Calculated properties

We ran HSE06 on r2SCAN geometries on an extra Ag atom in amorphous SiO2 of ordinary density, built by bond switching (charge +1, mean over cells) (remark: not checked against measurements; the glass is a bond-switching model) and found that its effective migration barrier over 10 Å, measured from the lowest site is 0.44 eV.

When the reaction Pt(acac)2(g) + 3/4 Zn(C2H5)2(g) → Pt(s) + 3/4 Zn(g) + 7/4 Hacac(g) + 15/8 C2H4(g) + 1/2 CO(g) (Hacac: acetylacetone (enol), acac: acetylacetonate) is calculated with ωB97M-V with measured sublimation enthalpies (remark: this method missed its lab check), the reaction enthalpy at 298 K is 0.15 eV.

When V_C near the polar-face nitrided SiO₂–4H-SiC interface (3.8 Å into the 4H-SiC from interface 1, the Si face, (0001), of 4H-SiC against nitrided SiO2, at a site bonded to 4 Si) is calculated with DFT (r2SCAN) (remark: one site in one model; the same calculation in HSE06 missed its lab check), the disproportionation energy U_eff for 2 D^q → D^(q+1) + D^(q−1), q = +1 is 0.28 eV, the disproportionation energy U_eff for 2 D^q → D^(q+1) + D^(q−1), q = 0 is 0.85 eV and the disproportionation energy U_eff for 2 D^q → D^(q+1) + D^(q−1), q = -1 is -0.10 eV.

We ran DD-PBE0 on HSE06 geometries on Ta_Si in 4H-SiC in P6₃mc (4H polytype, charge 0, spin 1/2, on the quasi-cubic site of Si, about C1 symmetry, nucleus: C with 3 Si at 1.87 to 1.88 Å and 1 Ta at 2.12 Å, 2.12 Å from the atom with the most spin) (remark: not fully relaxed) and found that its isotropic HFCC for ¹³C is -14.4 MHz, its dipolar ¹³C hyperfine coupling constant T (A∥ = a_iso + 2T) is 1.24 MHz and its site spin magnetisation (Voronoi-cell integration) is 0.034 electrons.

We ran DFT (r2SCAN) on an O atom (bonded to 4 In; 3.20 Å from the defect) at an O vacancy (charge 0; the missing O was bonded to 4 In; nearest metals In at 1.8 Å, In at 2.1 Å, In at 2.4 Å, In at 2.6 Å and In at 3.8 Å) in amorphous In-Ga-Zn oxide (In:Ga:Zn = 3:1:1) (remark: such values missed their lab check; a learned potential made the glass) and found that its ¹⁷O quadrupole coupling C_Q (eQV_zz/h) is 2.72 MHz and its EFG asymmetry parameter η is 0.86.

We ran hybrid DFT (HSE06) on the (Cuᵢ–N_O) defect complex in α-Al₂O₃ in R3̄c (charge -1, spin 1/2, about C1 symmetry, nucleus: Cu with 1 N at 1.93 Å, 3 O at 2.01 to 2.29 Å and 2 Al at 2.12 to 2.25 Å, part of the defect, 2.12 Å from the atom with the most spin) (remark: this charge is never the stable one) and found that its site spin magnetisation (Voronoi-cell integration) is 0.239 electrons, its s-projected spin magnetization within the atom's PAW sphere is 0.096 electrons, its atomic p spin population ρp (PAW sphere) is 0.040 electrons and its d-orbital spin population in the atom's PAW sphere is 0.008 electrons.

We ran DFT (r2SCAN) on an O atom (bonded to 4 Zn; 2.62 Å from the defect) at interstitial H (charge -1; as H on metal; nearest metals Zn at 1.6 Å, Zn at 1.6 Å, Zn at 2.6 Å, Zn at 2.7 Å and Zn at 2.9 Å) in amorphous In-Zn oxide (In:Zn = 1:5) (remark: such values missed their lab check; a learned potential made the glass; the structure isn't a minimum in HSE06; usually not the lowest form at this charge; includes a lasting rearrangement of the glass) and found that its ¹⁷O quadrupole coupling C_Q (eQV_zz/h) is 2.62 MHz and its EFG asymmetry parameter η is 0.49.

We ran rev-vdW-DF2 on a 2-atom Co cluster on α-cristobalite SiO2(101) with 4.9 Cl per nm² (lowest form found, unreacted with the surface) (remark: the same calculation in r2SCAN+rVV10 missed its lab check; rests on an intact structure that is metastable against reacting with the surface) and found that its ΔE per atom relative to bulk metal is 3.59 eV and its cluster binding energy per atom with respect to atoms in vacuum (> 0 if bound) is 1.58 eV.

We ran hybrid DFT (HSE06) on a substitutional Tc impurity at the Zn site in zinc oxide (lowest-energy structure taken separately for each charge) (remark: not checked against measurements) and found that its formation energy change ΔE_form at the VBM for defect charge +3 and a -1.5% hydrostatic change in cell volume is 228 meV, its formation energy change ΔE_form at the VBM for defect charge +3 and a +1.5% hydrostatic change in cell volume is -229 meV, its ΔE_form (-2% biaxial strain, (001) plane, q = +3, EF at VBM) is 481 meV, its ΔE_form (+2% biaxial strain, (001) plane, q = +3, EF at VBM) is -536 meV, its change in defect formation energy at -1% strain under uniaxial stress along [100] for charge state +3, most favorable orientation, Fermi level at the VBM is 121 meV and its change in defect formation energy at +1% strain under uniaxial stress along [100] for charge state +3, most favorable orientation, Fermi level at the VBM is -25 meV.

We ran r2SCAN+rVV10 on Pd_5 supported on CH₃-passivated Si(111), every top-layer Si atom capped by a single CH₃ (lowest-energy isomer identified, without surface reaction) (remark: this method missed its lab check; may include a change of the surface itself; an atom lies within the surface; the lowest form lies wholly beneath the top layer; rests on an intact structure that is metastable against reacting with the surface; the flat form isn't level) and found that its energy per atom to break the cluster up completely into isolated adatoms on the surface is 0.20 eV and its adatom detachment energy (one atom, final state an isolated adatom) is -0.27 eV.

We ran rev-vdW-DF2 on substitutional Ir at a lattice site 2.2 Å below the stepped Rh(211) surface (remark: this method missed its lab check on pure metals) and found that its E_f(Ir_Rh) with respect to solid Ir and Rh is -0.07 eV and its energy of segregation from the corresponding site 4.5 Å deep to this site (negative if favorable) is 0.01 eV.

We ran DFT (PBEsol) on randomly located carbon interstitial defects (C_i) in CoSi in P2₁3 (c = 3.1/100 per lattice site, FM starting guess) (remark: the interstitials may not be on their most stable site) and found that its minimum C–C nearest-neighbor distance is 2.43 Å, its minimum C–Co nearest-neighbor distance is 1.82 Å, its minimum C–Si nearest-neighbor distance is 1.84 Å, its minimum Co–Co nearest-neighbor distance is 2.41 Å, its minimum Co–Si nearest-neighbor distance is 2.19 Å and its minimum Si–Si nearest-neighbor distance is 2.53 Å.

We ran HSE06 ΔSCF on r2SCAN+rVV10 geometries on a Cl atom (bonded to Si; accepting an H bond from O) of intact adsorbed Si(nPr)Cl3 on (1̄11)-oriented monoclinic ZrO₂ after surface hydroxylation (4.5 × 10¹⁴ OH/cm² in bridging sites) (adsorbate coverage of 0.75 per nm²) (remark: its lab check passed, but had no case like this; partly dissociated, with a bond stretched by over 18%; at best metastable, as a reacted form is lower; a bond of the surface opens) and found that its Cl 2p3/2 binding energy (referenced to the vacuum level of the adsorbate-free surface, calibrated to one measured line) is 203.02 eV.

When a surface Mg atom (bonded to 5 O, and to O of the adsorbate; 0.1 Å above the adsorbate-free surface's top heavy atom) beside intact adsorbed hexafluoroacetylacetone (enol) on bare MgO(100) (coverage 0.71 per nm²) is calculated with PBEsol ΔSCF on r2SCAN+rVV10 geometries (remark: its lab check passed, but had no case like this; its calibration, in a metal, may not carry over; at best metastable, as a reacted form is lower; a bond of the surface opens), the Mg 2p3/2 binding energy (referenced to the vacuum level of the adsorbate-free surface, calibrated to one measured line) is 53.62 eV.

When gaseous Cu(nacnac)(SMe2)⁺ (doublet, cation of: (dimethyl sulfide)(N,N'-dimethyl-2,4-pentanediiminato)copper) is calculated with ωB97X-D3(BJ), the stockholder (Hirshfeld) charge on Cu is 0.33 e, the Hirshfeld charge on the N,N'-dimethyl-2,4-pentanediiminato ligand is 0.43 e, the Hirshfeld charge on the dimethyl sulphide ligand is 0.24 e, the Hirshfeld spin density on Cu is 0.05, the Hirshfeld spin population on the N,N'-dimethyl-2,4-pentanediiminato ligand is 0.94 and the Hirshfeld spin population on the dimethyl sulfide ligand is 0.00.

When Pt_Ga in GaAs (charge -2, spin 1/2, about Cs symmetry, nucleus: Pt with 4 As at 2.41 to 2.42 Å, part of the defect and with the most spin) is calculated with PBEsol on HSE06 geometries (remark: transition-metal guests' couplings missed their lab check; much of the isotropic part may be the PAW potential's error; the orbital term is left out, and may be large), the ¹⁹⁵Pt isotropic hyperfine constant is -10.1 MHz.

When H₃O⁺-mediated Si–N hydrolysis in the SiN_x cluster model Si(NH₂)₃-NH₂ in aqueous acid (with 4 extra explicit water molecules and 1 M etchant, via an associative route other than the lowest route identified) is calculated with PBE0-D3(BJ)/SMD//B3LYP-D4 (remark: this method missed its lab check; a structure keeps a stray imaginary mode; ωB97M-V's Si-N barriers are far below those from measured etch rates), the Gibbs free energy of activation ΔG‡ at 25 °C for the greatest climb from the reactants or any previously reached minimum is 39.7 kJ mol⁻¹.

When interstitial chlorine diffusion in TiB₂ in P6/mmm ((001) in-plane diffusion, highest-lying saddle configuration, chlorine neighboured by 4 B and 2 Ti) is calculated with DFT (r2SCAN), the shortest chlorine-boron distance is 1.84 Å, the shortest chlorine-titanium distance is 2.05 Å, the Cl offset from the nearest ideal B position is 1.50 Å and the Cl hop length is 1.75 Å.

When an O atom (bonded to 2 Ga and 1 Zn at 1.82 to 1.93 Å) in amorphous In-Ga-Zn oxide (In:Ga:Zn = 1:4:1) (defect-free, quenched sample 8) is calculated with LAK on r2SCAN geometries (remark: such values missed their lab check; a learned potential made the glass), the ¹⁷O quadrupole coupling C_Q (eQV_zz/h) is 4.09 MHz.

We ran hybrid DFT (HSE06) on the (N_O–F_O) defect complex in HfSiO₄ in I4₁/amd (most favourable atomic arrangement for each defect charge) (remark: the pair may not be bound; the supercell may bias an open shell's anisotropy; its two charges lie on unlike sites or axes; not checked against measurements) and found that its ε(+2/+1) − E_VBM at ΔV/V = -1.5% (hydrostatic) is 1.066 eV, its ε(+2/+1) − E_VBM at ΔV/V = +1.5% (hydrostatic) is 1.069 eV, its CTL (+2/+1) referenced to the valence band edge, -2% in-plane biaxial strain on (001) is 1.215 eV, its CTL (+2/+1) referenced to the valence band edge, +2% in-plane biaxial strain on (001) is 0.994 eV, its thermodynamic transition level (+2/+1) relative to the valence band maximum, uniaxial stress along [100] giving -1% strain, energetically preferred orientation is 1.039 eV and its thermodynamic transition level (+2/+1) relative to the valence band maximum, uniaxial stress along [100] giving +1% strain, energetically preferred orientation is 0.994 eV.

We ran HSE06 on r2SCAN geometries on a Ga atom (neighbours O at 1.83, 1.91 and 1.92 Å; H at 1.53 Å; nearest metal Ga at 3.16 Å; 1.53 Å from the defect) at an O vacancy with one H 4.1 Å away (charge -1; as H on metal; the missing O was bonded to 1 In and 2 Ga; the metals nearest to the vacant site are In at 1.6 Å, In at 1.6 Å, In at 2.9 Å, In at 3.2 Å and Ga at 3.5 Å) in amorphous ternary oxide containing indium and gallium in a mole ratio of 2 to 1 (remark: such values missed their lab check; a learned potential made the glass; metals trap two of the electrons, and in HSE06 such forms are almost never as stable as charge +1) and found that its ⁷¹Ga C_Q is -35.5 MHz and its EFG asymmetry parameter η is 0.23.

We ran DFT (r2SCAN) on a Ga atom (bonded to 4 O; 3.62 Å from the defect) at an O vacancy holding one H (charge +1; as H on metal; the missing O was bonded to 2 Ga and 1 Zn; nearest metals Ga at 1.9 Å, Ga at 2.0 Å, Zn at 2.6 Å, Zn at 3.0 Å and Zn at 3.4 Å) in amorphous ternary oxide containing gallium and zinc in a mole ratio of 1 to 5 (remark: not checked against measurements; a learned potential made the glass; without the cell's charged background, about 0.2 eV higher per unit of positive charge; with the core hole its sign may differ) and found that its Ga 1s binding energy shift without final-state effects, relative to the Ga average in the defect-free film is 0.16 eV and its initial-state chemical shift of the Ga 1s XPS binding energy from the same atom's defect-free value is 0.14 eV.

When a Cl atom (bonded to Si; one of 3 alike) of intact adsorbed Si2Cl6 on bare monoclinic HfO2(-111) (coverage 0.76 per nm²) is calculated with PBEsol ΔSCF on r2SCAN+rVV10 geometries (remark: its lab check passed, but had no case like this; at best metastable, as a reacted form is lower), the Cl 2p3/2 binding energy (referenced to the vacuum level of the adsorbate-free surface, calibrated to one measured line) is 204.73 eV.

When an O atom (bonded to 2 In and 1 Ga at 1.99 to 2.09 Å) in amorphous 4:1:1 indium-gallium-zinc oxide (defect-free, melt-quenched sample 5) is calculated with r2SCAN with semicore states (remark: such values missed their lab check; a learned potential made the glass), the ¹⁷O quadrupole coupling C_Q (eQV_zz/h) is 6.11 MHz.

When the gas-phase protolysis WHCp2(OH) + H2O → WCp2(OH)2 + H2 is calculated with ωB97M-V//ωB97X-D3(BJ), the Eckart transmission coefficient for the highest-energy transition state at 100 °C is 1.4, the Eckart transmission coefficient for the highest-energy transition state at 200 °C is 1.2, the Eckart transmission coefficient for the highest-energy transition state at 300 °C is 1.2 and the Eckart transmission coefficient for the highest-energy transition state at 400 °C is 1.1.

We ran DFT (r2SCAN) on interstitial sodium diffusion in Ta₂AlC in P6₃/mmc and found that its m_Na, lowest-energy state is 0 μB, its relaxation volume in the lowest-energy state is 15.6 Å^3, its d_min(Na-Al) in the lowest-energy configuration is 2.29 Å and its d_min(Na-Ta) in the lowest-energy configuration is 2.62 Å.

We ran optB88-vdW//rev-vdW-DF2 on the elementary step SiH₂I₂* → SiHI₂* + H* on the Cl-precovered (8.9 per nm²) Si-terminated IrSi(011) surface, axes b < a < c (surface cell area 1.57 nm²) (remark: the same calculation in rev-vdW-DF2 missed its lab check on clean surfaces' barriers; it may split as it lands; only an estimate, as no saddle converged) and found that its forward barrier Ea,fwd, referenced to the adsorbed reactant is 1.09 eV.

When SiH₂I₂(ads) → SiHI₂(ads) + H(ads) on CoSi₂(111) (Si termination, I precoverage 6.3 nm⁻²) (surface cell area 1.12 nm²) is calculated with optB88-vdW//rev-vdW-DF2 (remark: the same calculation in rev-vdW-DF2 missed its lab check on clean surfaces' barriers; the layer has a lower arrangement that the search missed), the forward barrier Ea,fwd, referenced to the adsorbed reactant is 1.02 eV and the transition-state energy referenced to the vapour-phase reactant is 0.41 eV.

When the reaction Ga(CH3)3(g) → Ga(CH3)2* + CH3* (dissociative adsorption; Ga(CH3)2 goes to the N atom and CH3 to the Ga atom) at two top atoms that face each other across a trough (bare Ga and bare N) on clean GaN(101̄0) surface (1.32 nm² surface cell) is calculated with RPBE//r2SCAN+rVV10 (remark: not checked against measurements), the reactant adsorption energy (negative if bound) is -0.15 eV and the ΔE_rxn from the separated reactants to the product is -0.66 eV.

When a single Al adatom at a B step (with a triangular microfacet) of Zn(0001) is calculated with DFT (PBEsol) (remark: the same calculation in r2SCAN+rVV10 missed its lab check on metal adatoms; the adatom is metastable, as it's lower once it enters or rearranges the surface), the adatom adsorption energy at the lower step edge, referenced to the isolated atom (negative if bound) is -3.220 eV.

When Al(N(CH3)2)3 adsorbed on Al/Ni-terminated NiAl(110) precovered with 2.4 acac per nm² (1.64 nm² cell, acac: acetylacetonate) is calculated with RPBE//rev-vdW-DF2 (remark: the same calculation in rev-vdW-DF2 missed its lab check on clean surfaces), the adsorbate binding energy (negative = attractive) is 3.83 eV and the E_ads − E_ads(clean surface), positive if weaker is 4.58 eV.

When hydroxylated rutile SnO₂(110) slab (OH_t = 4.7 nm⁻², OH_b = 4.7 nm⁻²) after OH→Br exchange of 0.8 nm⁻² (1.29 nm² surface cell) is calculated with rev-vdW-DF2//r2SCAN+rVV10 (remark: sensitive to the slab's thickness), the surface-modification-induced change in vacuum level relative to the electrostatic potential at the slab center is 0.16 eV.